{"compound": "marcasite FeTe2(0 1 0) surface", "system": "12.5 Å thin film", "method": "RPBE", "remark": "doubtful: it includes the strain energy of another functional's geometry", "surface energy [J/m2]": 0.65}
{"compound": "Cs2ZrPAs(1 0 0) surface", "space_group": "Immm", "system": "10.4 Å thin film", "method": "DFT-LDA", "remark": "doubtful: it includes the strain energy of another functional's geometry", "surface energy [J/m2]": 0.35}
{"compound": "D023-ZrGa3(1 0 0) surface", "system": "8.0 Å thin film", "method": "WC", "remark": "doubtful: it includes the strain energy of another functional's geometry", "surface energy [J/m2]": 1.49}
{"compound": "L12 Mg3Sn(1 1 1) surface", "system": "5.1 Å thin film", "method": "PET-OMAD-S (machine-learned potential)", "surface energy [J/m2]": 0.57}
{"compound": "W(1 1 1) surface", "space_group": "Im-3m", "system": "14.6 Å thin film", "method": "LDA (VWN)", "remark": "doubtful: it includes the strain energy of another functional's geometry", "surface energy [J/m2]": 3.91, "measured": "W (Im-3m): mean surface energy 2.765 J/m²"}
{"compound": "FeTeSe(1 0 0) surface", "space_group": "Pmn21", "system": "9.4 Å thin film", "method": "MS2", "remark": "doubtful: it includes the strain energy of another functional's geometry", "surface energy [J/m2]": 1.19}
{"compound": "NiSi2", "space_group": "Fm-3m", "system": "(111) surface, 15.7 Å film", "method": "DFT-LDA", "remark": "doubtful: it includes the strain energy of another functional's geometry", "surface energy [J/m2]": 1.31}
{"compound": "Fe3Ni2(1 1 0) surface", "space_group": "I4/mmm", "system": "7.1 Å thin film", "method": "DFT (PBEsol)", "remark": "doubtful: it includes the strain energy of another functional's geometry", "surface energy [J/m2]": 2.74}
{"compound": "T2-MgAl2C2", "space_group": "P-3m1", "system": "(10-11) surface, 7.9 Å film", "method": "r2SCAN meta-GGA", "surface energy [J/m2]": 1.62}
{"compound": "TiWTaC3(11-20) surface", "space_group": "P3m1", "system": "6.2 Å thin film", "method": "DFT (PBEsol)", "surface energy [J/m2]": 3.38}
{"compound": "B1 AlN(0 0 1) surface", "system": "4.0 Å thin film", "method": "PET-OMAD-S (machine-learned potential)", "surface energy [J/m2]": 1.49}
{"compound": "wurtzite AlP(10-10) surface", "space_group": "P63mc", "system": "10.0 Å thin film", "method": "PET-MAD-S 1.6 (machine-learned potential)", "surface energy [J/m2]": 0.89}
{"compound": "WMoSi4(1 1 0) surface", "space_group": "Cmme", "system": "7.8 Å thin film", "method": "PET-OMat-S (machine-learned potential)", "surface energy [J/m2]": 2.43}
{"compound": "Ti", "space_group": "P6/mmm", "system": "(10-10) surface, 10.6 Å film", "method": "rev-vdW-DF2", "remark": "doubtful: it includes the strain energy of another functional's geometry", "surface energy [J/m2]": 2.57, "measured": "Ti (phase not stated): mean surface energy 1.7 J/m² (high temperature, printed temperature unit doubtful)"}
{"compound": "half-Heusler ScAuSn(1 1 0) surface", "space_group": "F-43m", "system": "9.1 Å thin film", "method": "DFT (PBEsol)", "surface energy [J/m2]": 1.45}
{"compound": "SnS2(1 1 0) surface", "space_group": "I-42d", "system": "6.1 Å thin film", "method": "DFT (PBEsol)", "surface energy [J/m2]": 0.29}
{"compound": "K4SeTe(11-20) surface", "space_group": "R-3m", "system": "11.1 Å thin film", "method": "PBEsol+D3(BJ)", "remark": "doubtful: it includes the strain energy of another functional's geometry", "surface energy [J/m2]": 0.37}
{"compound": "RuNiSi4", "space_group": "P4/mmm", "system": "(101) surface, 15.9 Å film", "method": "r2SCAN meta-GGA", "remark": "doubtful: the cells may differ in a second way, such as a distortion that only some of them made, so their differences needn't come from the stated change", "surface energy [J/m2]": 1.18}
{"compound": "L12 PtFe3", "space_group": "Pm-3m", "system": "(111) surface, 6.5 Å film", "method": "MACE-MPA-0 (machine-learned potential)", "surface energy [J/m2]": 1.78}
{"compound": "Cs2RbI3", "space_group": "I4/mmm", "system": "(110) surface, 3.8 Å film", "method": "PBE+D3", "remark": "doubtful: it includes the strain energy of another functional's geometry", "surface energy [J/m2]": 0.15}
{"compound": "GaAlP2(11-20) surface", "space_group": "P3m1", "system": "7.6 Å thin film", "method": "PET-OMAD-S+D3(BJ) (machine-learned potential)", "surface energy [J/m2]": 1.15}
{"compound": "Li2AgCd(1 0 0) surface", "space_group": "F-43m", "system": "6.9 Å thin film", "method": "rev-vdW-DF2", "remark": "doubtful: it includes the strain energy of another functional's geometry", "surface energy [J/m2]": 0.88}
{"compound": "rammelsbergite (NiAs2)", "space_group": "Pnnm", "system": "(1 0 0) surface plane, 11.8 Å thin film", "method": "DFT-LDA", "remark": "doubtful: it includes the strain energy of another functional's geometry", "surface energy [J/m2]": 1.64}
{"compound": "NbNi3(1 0 0) surface", "space_group": "Pmmn", "system": "4.3 Å thin film", "method": "MACE-MPA-0 (machine-learned potential)", "surface energy [J/m2]": 2.05}